r2SCAN run on Sr3ZnO4 [No. 65] finished: ΔEf = -2.5 eV/atom
LDA run on CdHgZn2S4 [No. 160] finished: ΔEf = -0.6 eV/atom
HSE06 run on Ca2ZnY [No. 99] (remark: doubtful: it includes the strain energy of another functional's geometry) finished: ΔEf = -0.1 eV/atom
HSE06 run on Fr2K2OI2 [No. 139] finished: ΔEf = -1.4 eV/atom
r2SCAN run on SrHe2TiF6 [No. 225] finished: ΔEf = -3.1 eV/atom
r²SCAN+rVV10 run on ZrRhNiGa [F-43m] finished: ΔEf = -0.7 eV/atom
rVV10 run on Cu2SiTe3 [No. 36] (remark: doubtful: it includes the strain energy of another functional's geometry) finished: ΔEf = 0.0 eV/atom
SCAN+rVV10 run on Ni2Ga2Pb [No. 164] finished: ΔEf = -0.1 eV/atom
AM05 run on Ru3Ni2Al5 [No. 10] finished: ΔEf = -0.7 eV/atom
HSE06 run on W2VSe4Te2 [No. 156] (remark: doubtful: it includes the strain energy of another functional's geometry) finished: ΔEf = -0.5 eV/atom
r²SCAN+SOC run on VHfTaC3 [P-3m1] finished: ΔEf = -0.8 eV/atom
HSE06 run on Pd2AgZn [No. 123] finished: ΔEf = -0.5 eV/atom
PBEsol run on RbLi2ScP2 [P-3m1] finished: ΔEf = -0.8 eV/atom
optB88-vdW run on Ru3Cu2Al5 [No. 123] finished: ΔEf = -0.5 eV/atom
optB88-vdW run on CdCN2 [R-3m] (remark: doubtful: it includes the strain energy of another functional's geometry) finished: ΔEf = -0.1 eV/atom
OFR2 run on NbZn [No. 123] finished: ΔEf = -0.1 eV/atom